Crystal  Case  Functional  Remark  ICOHP(O-W), mean for added O bonded to 3 W [eV]  Mean ICOBI per O–W bond, added O with 3 W neighbours
W(110) slab, initially bare, with O surface coverage of 21.2 atoms per square nanometre  lateral cell area of 0.85 nm²  r2SCAN+rVV10  a rebuilt layer, which a real surface needn't reach; from a provisional projection; this coverage is unstable against its neighbours, or a lower structure was missed  -4.30  0.53